Computed values

## Rb2K2ZnP2 (R-3m)
DFT-HSE06 results
theoretical E_g (direct): 1.64 eV
bandgap calculated with spin–orbit coupling (SOC): 1.52 eV